First-principles data

amorphous InGaZnO4 capped with amorphous Al2O3, O atom (bonded to 2 Ga at 1.83 to 1.87 Å and 1 Zn at 2.04 Å; 2.1 Å from the defect's centre; 2.2 Å into the amorphous InGaZnO4 from the interface) at an O vacancy (charge +2; 3.9 Å into the amorphous InGaZnO4 from the interface) in a stack
functional: HSE06
remark: one small model of the interface; includes a wider rearrangement of the stack; an unsure alignment
intrinsic-atomic-orbital (IAO) charge of O (ground state): -0.90 e

Al2O3/Ga-terminated GaSb(001), O atom (bonded to 2 Al at 1.73 to 1.80 Å and 1 Ga at 2.15 Å; 0.3 Å into the amorphous Al2O3 from the interface) in a stack
functional: HSE06
remark: one small model of the interface
intrinsic-atomic-orbital (IAO) charge of O (ground state): -0.88 e

amorphous Al2O3 capped with amorphous ZrO2, O atom (bonded to 1 Al at 1.77 Å and 2 Zr at 1.96 to 2.62 Å; 1.5 Å from the defect's centre; 0.3 Å into the amorphous ZrO2 from the interface) at an O vacancy (charge +2; 1.1 Å into the amorphous Al2O3 from the interface) in a stack
functional: HSE06
remark: one small model of the interface
intrinsic-atomic-orbital (IAO) charge of O (ground state): -0.83 e

amorphous InGaZnO4 capped with amorphous SiO2, O atom (bonded to 1 H at 1.01 Å, 1 Zn at 2.09 Å and 2 In at 2.14 to 2.21 Å; bonded to the added H; 2.3 Å into the amorphous InGaZnO4 from the interface) at a Ga vacancy with added 2 H (charge -1; 2.4 Å into the amorphous InGaZnO4 from the interface) in a stack
functional: HSE06
remark: one small model of the interface; includes a wider rearrangement of the stack; atoms move off their sites
intrinsic-atomic-orbital (IAO) charge of O (ground state): -0.85 e

Si(001) with an overlayer of SiO2 (model 3), O atom (bonded to 2 Si at 1.62 to 1.65 Å with an angle of 134°; 3.0 Å from the defect's centre; 1.3 Å into the amorphous SiO2 from the interface) at a Si dangling bond (backed by three Si, a centre of the Pb family) with B in place of the Si (charge 0; 1.2 Å into the Si from the interface) in a stack
functional: HSE06
remark: one small model of the interface
intrinsic-atomic-orbital (IAO) charge of O (ground state): -0.91 e

HfO2/SiO2 on (001) Si0.75Ge0.25 coherently strained to silicon, O atom (bonded to 2 Si at 1.60 to 1.64 Å with an angle of 143°; 5.0 Å from the defect's centre; 1.1 Å into the amorphous SiO2 from the Si0.75Ge0.25/SiO2 interface at the channel's upper face) at a Si vacancy with added 3 H (charge -1; 3.2 Å into the Si0.75Ge0.25 from the Si0.75Ge0.25/SiO2 interface at the channel's upper face) in a stack
functional: HSE06
remark: one small model of the interface; the alloy is an ordered stand-in
intrinsic-atomic-orbital (IAO) charge of O (ground state): -0.91 e

amorphous SiO2 capped with amorphous Hf0.5Zr0.5O2, O atom (bonded to 3 Zr at 2.02 to 2.20 Å; 2.1 Å from the defect's centre; 5.1 Å into the amorphous Hf0.5Zr0.5O2 from the interface) at an O vacancy (charge +2; 5.6 Å into the amorphous Hf0.5Zr0.5O2 from the interface) in a stack
functional: HSE06
remark: one small model of the interface; includes a wider rearrangement of the stack
intrinsic-atomic-orbital (IAO) charge of O (ground state): -0.80 e

SiO2 on Si0.75Ge0.25(001) strained to Si, O atom (bonded to 2 Si at 1.60 Å with an angle of 164°; 5.5 Å from the defect's centre; 3.6 Å into the amorphous SiO2 from the interface) at interstitial H (charge +1; 4.8 Å into the amorphous SiO2 from the interface) in a stack
functional: HSE06
remark: one small model of the interface; the alloy is an ordered stand-in
intrinsic-atomic-orbital (IAO) charge of O (ground state): -0.92 e

amorphous HfO2 film on a monolayer of MoS2, O atom (bonded to 2 Hf at 1.97 to 1.98 Å with an angle of 102°; 0.0 Å from the defect's centre; 1.2 Å into the amorphous HfO2 from the interface) at an O dangling bond (backed by two Hf) (charge -1; 1.2 Å into the amorphous HfO2 from the interface) in a stack
functional: HSE06 on HSE06+D3(BJ) geometries
remark: one small model of the interface
intrinsic-atomic-orbital (IAO) charge of O (ground state): -0.78 e

amorphous In3GaZn2O8 capped with amorphous Al2O3, O atom (bonded to 1 Al at 1.76 Å and 2 In at 2.06 to 2.09 Å; 2.9 Å from the defect's centre; 2.2 Å into the amorphous In3GaZn2O8 from the interface) at an O vacancy with added S (charge 0; 0.4 Å into the amorphous Al2O3 from the interface) in a stack
functional: HSE06
remark: one small model of the interface; includes a wider rearrangement of the stack
intrinsic-atomic-orbital (IAO) charge of O (ground state): -0.86 e

amorphous Al2O3 capped with amorphous HfO2, O atom (bonded to 1 H at 0.98 Å and 2 Hf at 2.17 to 2.26 Å; bonded to the added H; 2.1 Å into the amorphous HfO2 from the interface) at interstitial H (charge +1; 1.9 Å into the amorphous HfO2 from the interface) in a stack
functional: HSE06
remark: one small model of the interface; includes a wider rearrangement of the stack
intrinsic-atomic-orbital (IAO) charge of O (ground state): -0.78 e

HfO2/SiO2 on a (110)-oriented silicon substrate, O atom (bonded to 3 Hf at 2.01 to 2.15 Å; 1.7 Å from the defect's centre; 0.8 Å into the amorphous HfO2 from the SiO2/HfO2 interface nearest the channel's upper face) at an O vacancy (charge +2; 0.6 Å into the amorphous SiO2 from the SiO2/HfO2 interface nearest the channel's upper face) in a stack
functional: HSE06
remark: one small model of the interface; includes a wider rearrangement of the stack
intrinsic-atomic-orbital (IAO) charge of O (ground state): -0.75 e

HfO2/Ge(001), O atom (bonded to 3 Hf at 2.06 to 2.19 Å; 3.7 Å from the defect's centre; 1.9 Å into the amorphous HfO2 from the interface) at a Ge dangling bond (backed by three Ge) (charge 0; spin moment 1 μB; 0.4 Å into the Ge from the interface) in a stack
functional: HSE06
remark: one small model of the interface; includes a wider rearrangement of the stack
intrinsic-atomic-orbital (IAO) charge of O (ground state): -0.81 e

amorphous InGa3Zn2O8 capped with amorphous HfO2, O atom (bonded to 3 Hf at 2.09 to 2.34 Å and 1 In at 2.38 Å; 2.5 Å from the defect's centre; 0.5 Å into the amorphous HfO2 from the interface) at an O vacancy (charge +2; 2.0 Å into the amorphous HfO2 from the interface) in a stack
functional: HSE06
remark: one small model of the interface
intrinsic-atomic-orbital (IAO) charge of O (ground state): -0.81 e

SiO2/relaxed Si0.5Ge0.5(001), O atom (bonded to 2 Si at 1.61 to 1.65 Å with an angle of 134°; 3.4 Å from the defect's centre; 1.3 Å into the amorphous SiO2 from the interface) at a Ge dangling bond (backed by two Si and one Ge) (charge -1; 0.7 Å into the Si0.5Ge0.5 from the interface) in a stack
functional: HSE06
remark: one small model of the interface; the alloy is an ordered stand-in
intrinsic-atomic-orbital (IAO) charge of O (ground state): -0.92 e

monoclinic HfO2(001) on amorphous SiO2, O atom (bonded to 4 Hf at 2.08 to 2.27 Å; 2.6 Å from the defect's centre; 2.5 Å into the monoclinic HfO2 from the interface) at an O vacancy (charge +2; 3.4 Å into the monoclinic HfO2 from the interface) in a stack
functional: HSE06
remark: one small model of the interface; atoms move off their sites; the defect has rebonded away from its first site
intrinsic-atomic-orbital (IAO) charge of O (ground state): -0.78 e

amorphous SiO2 capped with amorphous Al2O3, O atom (bonded to 1 Si at 1.61 Å and 1 Al at 1.75 Å with an angle of 118°; 2.4 Å from the defect's centre; 0.4 Å into the amorphous SiO2 from the interface) at an O vacancy with added H (charge -1; 1.4 Å into the amorphous Al2O3 from the interface) in a stack
functional: HSE06
remark: one small model of the interface; includes a wider rearrangement of the stack
intrinsic-atomic-orbital (IAO) charge of O (ground state): -0.94 e

Al2O3 on Al0.25Ga0.75N(0001), O atom (bonded to 4 Al at 1.83 to 1.98 Å; 2.4 Å from the defect's centre; 2.7 Å into the amorphous Al2O3 from the interface at the Ga face (0001) of Al0.25Ga0.75N) at an O vacancy with added F (charge +1; 0.8 Å into the amorphous Al2O3 from the interface at the Ga face (0001) of Al0.25Ga0.75N) in a stack
functional: HSE06
remark: one small model of the interface; the glass has partly ordered
intrinsic-atomic-orbital (IAO) charge of O (ground state): -0.86 e

SiO2/GaN system (polar GaN orientations), O atom (bonded to 2 Si at 1.61 Å with an angle of 173°; 3.1 Å from the defect's centre; 2.5 Å into the amorphous SiO2 from the interface at the Ga face (0001) of GaN) at a Ga dangling bond (backed by three N) with added F (charge 0; at the interface at the Ga face (0001) of GaN) in a stack
functional: HSE06
remark: one small model of the interface
intrinsic-atomic-orbital (IAO) charge of O (ground state): -0.92 e